At the r²SCAN+rVV10 level, Ni3UO6 (C2/m) shows a formation energy per atom of -2.0 eV per atom. According to r2SCAN meta-GGA, ThFe2SiC (Cmcm, no. 63) has a formation energy per atom of -0.4 eV per atom. According to r2SCAN meta-GGA, Ni3Sc2S6 (P-31m, no. 162) has a formation energy per atom of -1.2 eV per atom. According to r²SCAN+U+rVV10, RbNaMn2O4 (C2/m, no. 12) has a formation energy per atom of -1.9 eV per atom. According to r2SCAN meta-GGA, LaCdAsO (P4/nmm, no. 129) has a formation energy per atom of -2.0 eV per atom. According to r2SCAN meta-GGA, Ti3W15In2 (P4/mmm, no. 123) has a formation energy per atom of -0.1 eV per atom. According to r2SCAN meta-GGA, KNa2NbO4 (Pc, no. 7) has a formation energy per atom of -2.4 eV per atom. At the r2SCAN meta-GGA level, La5Al8 (Immm, no. 71) shows a formation energy per atom of -0.5 eV per atom. According to r²SCANh, Ca3AsN (Pnma) has a formation energy per atom of -1.3 eV per atom. According to r²SCAN+D4, WOCl4 (I4) has a formation energy per atom of -1.4 eV per atom. In the lab, it shows a formation enthalpy of -671.1 kJ/mol (298.15 K). At the r²SCAN+U level, Cs3Co2F10 (Pm, no. 6) shows a formation energy per atom of -2.4 eV per atom. At the r2SCAN meta-GGA level, CdInIrS4 (Imma, no. 74) shows a formation energy per atom of -0.7 eV per atom. At the r²SCAN+rVV10 level, LaC9 (C2/m) (no spin) shows a formation energy per atom of -0.1 eV per atom. According to r2SCAN meta-GGA, Mg9Pt4Ge (P63/mmc) has a formation energy per atom of -0.7 eV per atom. At the r2SCAN meta-GGA level, BaNi3Ge3 (Pm-3n, no. 223) shows a formation energy per atom of -0.3 eV per atom. At the r²SCAN+rVV10 level, TlCd2AuTe3 (P6_3/mmc, no. 194) shows a formation energy per atom of -0.3 eV per atom.